First-principles data

| Formula | Space group | Case | experimental value | Functional | Remark | Bulk modulus [GPa] |
|---|---|---|---|---|---|---|
| intermetallic Ba3MgZn2Cu6 | C2/m | - | - | PET-OMAD-S (machine-learned potential) | - | 43 |
| barium magnesium oxide (BaMg3O4) | Pm-3m | - | - | vdW-DF2 | - | 98 |
| SrBaBr2 | R-3m | - | - | MACE-MPA-0 (machine-learned potential) | doubtful: it relaxed to a cell whose proportions differ from the given one's by over 8% | 10 |
| HfGeO4 (hafnium germanate) | I41/amd | - | HfGeO4 (I41/a): bulk modulus 242 GPa | MACE-MPA-0 (machine-learned potential) | - | 199 |
| cesium rubidium nickel oxide (CsRbNiO2) | Cmcm | - | - | PBEsol | - | 26 |
| NaLiCa2AsP | Pm | 2 + 2 superlattice | - | PBEsol | - | 39 |
| SnGeSi4 | P3m1 | - | - | PET-OMAD-S (machine-learned potential) | - | 72 |
| RhAl (rhodium aluminide) | P4/mmm | - | - | r2SCAN | - | 216 |
| intermetallic TaNiCu | P-6m2 | - | - | HSE06 | - | 202 |
| BaPdGeSi2 | I4mm | - | - | PET-OMAD-S (machine-learned potential) | - | 79 |
| intermetallic NiSn2 | I4/mcm | - | - | PET-OMat-S (machine-learned potential) | - | 85 |
| barium scandium zirconium oxide (Ba2ScZrO6) | Fm-3m | - | - | SevenNet-l3i5 (machine-learned potential) | - | 132 |
| TiIrAl | P-62m | - | - | PBEsol | - | 195 |
| Sc3Mn2Zn | P4/mmm | - | - | HSE06 | doubtful | 66 |
| FrScTe2 | P63/mmc | - | - | PBEsol | - | 32 |
| NaLi2H3I2ClBr3 | P1 | - | - | PBEsol | - | 10 |